Simulation summary

According to PBEsol ΔSCF on r²SCAN+rVV10 geometries, an O atom (in C9H17N2O3Ti; bonded to C and O) of the adsorbed product of the step O-Ti(C5H5)(NMe2)2* + O3 → O-Ti(NMe2)2(C5H5O3)* (earlier: TiCp(NMe2)3 binds at O-H and loses NMe2 as HNMe2) on (101) surface of α-cristobalite SiO2 with a single-silanol density of 4.9 nm⁻² (coverage 0.61 per nm²) (remark: its lab check passed, but had no case like this; the product may have lower forms; less sure, as electrons probably drifted into a level that the hole pulls down) has a core-level O 1s binding energy (from the vacuum level of the adsorbate-free surface, calibrated to one measured line) of 539.18 eV and a core-level O 1s binding-energy shift (relative to the substrate's own line) of 1.23 eV. According to r²SCAN ΔSCF on r²SCAN+rVV10 geometries, a surface O atom (bonded to H and Ta, and to Al of the adsorbate; 2.3 Å below the adsorbate-free surface's top heavy atom) beside the adsorbed product of the step O-H* + O-AlEt2* → (O)2AlEt* + C2H6 (earlier: AlEt3 monomer binds at O-H and loses Et as C2H6) on non-crystalline Ta2O5 carrying 4.7 OH per nm² of surface (coverage 0.79 per nm²) (remark: its lab check passed, but had no case like this; one small patch, and a learned potential made the glass; the surface is metastable, as it has a lower form; the product may have lower forms) has a core-level O 1s binding energy (from the vacuum level of the adsorbate-free surface, calibrated to one measured line) of 537.09 eV, a core-level O 1s binding-energy shift (relative to the substrate's own line) of 1.86 eV, an initial-state part of the O 1s shift (relative to the substrate's own line) of 0.46 eV and a final-state (screening) part of the O 1s shift (relative to the substrate's own line) of 1.40 eV. At the HSE06 ΔSCF on r²SCAN+rVV10 geometries level, a surface O atom (bonded to H and Zr; accepting an H bond from N; 0.4 Å above the adsorbate-free surface's top heavy atom) beside intact adsorbed BuNH2 on surface-hydroxylated m-ZrO2(-111) (4.5 OH_br/nm²) (coverage 0.75 per nm²) (remark: its lab check passed, but had no case like this; a bond of the surface opens) shows a core-level O 1s binding energy (from the vacuum level of the adsorbate-free surface, calibrated to one measured line) of 535.51 eV and a core-level O 1s binding-energy shift (relative to the substrate's own line) of 0.88 eV. According to r²SCAN ΔSCF on r²SCAN+rVV10 geometries, an O atom (in C4H9O; bonded to C, and to Si of the surface) of reacted tBuOH (split into C4H9O (on Si) and H (on Ge)) on Si0.5Ge0.5(100)-(2×1), with one H on each dimer atom (coverage 0.82 per nm²) (remark: one random arrangement of the alloy; other products may be lower) has a core-level O 1s binding energy (from the vacuum level of the adsorbate-free surface, calibrated to one measured line) of 536.12 eV. At the PBEsol ΔSCF on r²SCAN+rVV10 geometries level, an O atom (bonded to C, and to Zn of the surface; accepting an H bond from O) of intact adsorbed acetylacetone (enol) on bare zinc-blende ZnS(110) (coverage 0.82 per nm²) (remark: its lab check passed, but had no case like this; less sure, as electrons probably drifted into a level that the hole pulls down) shows a core-level O 1s binding energy (from the vacuum level of the adsorbate-free surface, calibrated to one measured line) of 537.74 eV. At the PBEsol ΔSCF on r²SCAN+rVV10 geometries level, a surface O atom (bonded to 3 Al; accepting an H bond from O; 2.4 Å below the adsorbate-free surface's top heavy atom) beside intact adsorbed MeOH on hydroxylated α-Al2O3(0001), with 5.1 terminal OH and 5.1 bridging OH per nm² (coverage 0.73 per nm²) (remark: a bond of the surface opens) shows a core-level O 1s binding energy (from the vacuum level of the adsorbate-free surface, calibrated to one measured line) of 536.44 eV and a core-level O 1s binding-energy shift (relative to the substrate's own line) of -0.07 eV. According to HSE06 ΔSCF on r²SCAN+rVV10 geometries, a surface O atom (bonded to H and 2 Zn; 0.2 Å above the adsorbate-free surface's top heavy atom; one of 2 alike) beside the adsorbed product of the step O-H* + AlMe2(OiPr) → O-AlMe(OiPr)* + CH4 on hydroxylated (0001) surface of wurtzite ZnO with 5.6 bridging OH groups per nm² (coverage 0.92 per nm²) (remark: its lab check passed, but had no case like this; the slab has an unscreened polarization field; the slab's own field lowers the top's lines by roughly 0.2 eV against the substrate's; the product may have lower forms) has a core-level O 1s binding energy (from the vacuum level of the adsorbate-free surface, calibrated to one measured line) of 534.14 eV and a core-level O 1s binding-energy shift (relative to the substrate's own line) of 1.03 eV. According to r²SCAN ΔSCF on r²SCAN+rVV10 geometries, an O atom (in CO; bonded to C; one of 2 alike) of reacted Cr(CO)6 (split into C4CrO4 (on Ir), CO2 (with O from the slab, with no bond to the surface) and CO (on Ir)) on Ir(111), with a quarter layer of O in fcc hollows (2×2) (coverage 0.98 per nm²) (remark: its lab check passed, but had no case like this; other products may be lower) has a core-level O 1s binding energy (from the Fermi level, calibrated to one measured line) of 531.91 eV. According to HSE06 ΔSCF on r²SCAN+rVV10 geometries, an O atom (bonded to H and C, and to Y of the surface) of intact adsorbed HCOOH on clean bixbyite Y2O3(111) surface (coverage 0.52 per nm²) (remark: its lab check passed, but had no case like this; at best metastable, as a reacted form is lower) has a core-level O 1s binding energy (from the vacuum level of the adsorbate-free surface, calibrated to one measured line) of 537.44 eV and a core-level O 1s binding-energy shift (relative to the substrate's own line) of 3.69 eV. At the r²SCAN ΔSCF on r²SCAN+rVV10 geometries level, a surface O atom (bonded to H and Si, and to Zr of the adsorbate; donating an H bond to Cl; level with the adsorbate-free surface's top heavy atom) beside reacted ZrCl4 (split into Cl3Zr (on O) and Cl (with no bond to the surface)) on fully OH-functionalized Si(111), one OH per top-layer atom (coverage 0.87 per nm²) (remark: its lab check passed, but had no case like this; an idealized termination; other products may be lower) shows a core-level O 1s binding energy (from the vacuum level of the adsorbate-free surface, calibrated to one measured line) of 536.43 eV. According to r²SCAN ΔSCF on r²SCAN+rVV10 geometries, an O atom (bonded to O and 2 Hf of the surface) of adsorbed atomic O on clean (001) face of HfO2 in the monoclinic phase (coverage 0.95 per nm²) (remark: its lab check passed, but had no case like this; the surface is metastable, as it has a lower form; less sure, as electrons probably drifted into a level that the hole pulls down) has a core-level O 1s binding energy (from the vacuum level of the adsorbate-free surface, calibrated to one measured line) of 537.83 eV, a core-level O 1s binding-energy shift (relative to the substrate's own line) of 1.78 eV and a final-state (screening) part of the O 1s shift (relative to the substrate's own line) of 0.31 eV. At the HSE06 ΔSCF on r²SCAN+rVV10 geometries level, a surface O atom (bonded to 2 Ga, and to Al of the adsorbate; 0.4 Å above the adsorbate-free surface's top heavy atom) beside reacted AlMe2Cl (split into CH3AlCl (on Ga and O) and CH3 (on Ga)) on bare (010) face of beta-Ga2O3 (coverage 0.73 per nm²) (remark: its lab check passed, but had no case like this; the surface is metastable, as it has a lower form; other products may be lower) shows a core-level O 1s binding energy (from the vacuum level of the adsorbate-free surface, calibrated to one measured line) of 537.79 eV and a core-level O 1s binding-energy shift (relative to the substrate's own line) of 1.50 eV. At the r²SCAN ΔSCF on r²SCAN+rVV10 geometries level, a surface O atom (bonded to 2 La, and to Hf of the adsorbate; accepting an H bond from O; 0.1 Å above the adsorbate-free surface's top heavy atom) beside the adsorbed product of the step O-H* + O-Hf(C5H5)(NMe2)2* → (O)2Hf(C5H5)(NMe2)* + HNMe2 (earlier: HfCp(NMe2)3 binds at O-H and loses NMe2 as HNMe2) on La2O3(0001) (hexagonal, hydroxylated, 10.0 OH/nm²) (coverage 0.83 per nm²) (remark: its lab check passed, but had no case like this; one of several forms of this termination; the surface is metastable, as it has a lower form; the product may have lower forms; a little less sure, as it converged slowly) shows a core-level O 1s binding energy (from the vacuum level of the adsorbate-free surface, calibrated to one measured line) of 533.10 eV. At the RPBE ΔSCF on r²SCAN+rVV10 geometries level, an O atom (bonded to C; O-C 1.14 Å) of intact adsorbed Mo(CO)6 on bare C54-TiSi2(001) (coverage 0.64 per nm²) (remark: its lab check passed, but had no case like this; the thin slab distorts; the surface is metastable, as it has a lower form; at best metastable, as a reacted form is lower) shows a core-level O 1s binding energy (from the Fermi level, calibrated to one measured line) of 532.81 eV. According to r²SCAN ΔSCF on r²SCAN+rVV10 geometries, a surface O atom (bonded to 2 H and Ga; donating 2 H bonds to O; level with the adsorbate-free surface's top heavy atom) beside reacted hexafluoroacetylacetone (enol) (split into C5HF6O2 (with no bond to the surface) and H (on O)) on GaN(0001) surface with 3/4 of the topmost Ga atoms terminated by OH and the remaining 1/4 by H2O (coverage 0.95 per nm²) (remark: its lab check passed, but had no case like this; the slab has an unscreened polarization field; the surface is metastable, as it has a lower form; the slab's own field lowers the top's lines by roughly 0.2 eV against the substrate's; other products may be lower) has a core-level O 1s binding energy (from the vacuum level of the adsorbate-free surface, calibrated to one measured line) of 537.56 eV. According to r²SCAN ΔSCF on r²SCAN+rVV10 geometries, an O atom (bonded to 2 H, and to Co of the surface) of intact adsorbed H2O on uncovered (0001) face of cobalt (coverage 1.19 per nm²) has a core-level O 1s binding energy (from the Fermi level, calibrated to one measured line) of 533.26 eV. At the r²SCAN ΔSCF on r²SCAN+rVV10 geometries level, an O atom (bonded to 3 Ta of the surface; one of 3 alike) of reacted O3 (split into 3 × O (on Ta)) on uncovered (110) face of tantalum (coverage 0.81 per nm²) (remark: other products may be lower) shows a core-level O 1s binding energy (from the Fermi level, calibrated to one measured line) of 530.53 eV. At the HSE06 ΔSCF on r²SCAN+rVV10 geometries level, a surface O atom (bonded to 3 In, and to C of the adsorbate; 0.2 Å above the adsorbate-free surface's top heavy atom) beside intact adsorbed hexafluoroacetylacetone (enol) on clean bixbyite In2O3(111) surface (coverage 0.56 per nm²) (remark: its lab check passed, but had no case like this) shows a core-level O 1s binding energy (from the vacuum level of the adsorbate-free surface, calibrated to one measured line) of 536.51 eV and a core-level O 1s binding-energy shift (relative to the substrate's own line) of 1.61 eV. At the r²SCAN ΔSCF on r²SCAN+rVV10 geometries level, an O atom (bonded to 3 Al of the surface) of the adsorbed product of the step OMe* → O* + CH3* (earlier: OMe is adsorbed alone) on uncovered (111) face of aluminum (coverage 0.91 per nm²) (remark: its lab check passed, but had no case like this; the product may have lower forms) shows a core-level O 1s binding energy (from the Fermi level, calibrated to one measured line) of 530.95 eV. At the r²SCAN ΔSCF level, an O atom (bonded to 3 Al at 1.73 to 1.82 Å; 2.6 Å from the defect's centre; 3.7 Å into the amorphous Al2O3 from the electrode's outer plane) at N on O's site (2.1 Å into the amorphous Al2O3 from the electrode's outer plane) in a stack of amorphous Al2O3 between TiN(001) electrodes (remark: atoms' shifts narrowly missed their lab check; one small model of the interface; the stack has a lower, rebuilt form; the oxide's binding energies are probably too high) shows a core-level O 1s binding energy (from the Fermi level, calibrated to one measured line) of 532.37 eV. According to PBEsol ΔSCF on r²SCAN+rVV10 geometries, an O atom (in C6H18N3O3Ti; bonded to O and C, and to Ti of the surface) of the adsorbed product of the step O-Ti(NMe2)3* + O3 → O-Ti(NMe2)2(NMeCH2-OOOH)* (earlier: Ti(NMe2)4 binds at O-H and loses NMe2 as HNMe2) on anatase TiO2(001) hydroxylated to 4.7 terminal OH groups/nm² (coverage 0.78 per nm²) (remark: its lab check passed, but had no case like this; the real surface's full reconstruction is left out; the product may have lower forms; less sure, as electrons probably drifted into a level that the hole pulls down) has a core-level O 1s binding energy (from the vacuum level of the adsorbate-free surface, calibrated to one measured line) of 538.66 eV and a core-level O 1s binding-energy shift (relative to the substrate's own line) of 2.98 eV. At the PBEsol ΔSCF on r²SCAN geometries level, an O atom (bonded to 2 Hf at 2.02 to 2.06 Å and 1 Mg at 2.06 Å; bonded to the added Mg; 4.5 Å into the monoclinic HfO2(010) from the electrode's outer plane) at Mg on Hf's site (3.2 Å into the monoclinic HfO2(010) from the electrode's outer plane) in a stack of monoclinic HfO2(010) between Mo(110) electrodes with 5.6 more O per nm² (remark: atoms' shifts narrowly missed their lab check; one small model of the interface; the oxide's binding energies are probably too high) shows a core-level O 1s binding energy (from the Fermi level, calibrated to one measured line) of 530.43 eV.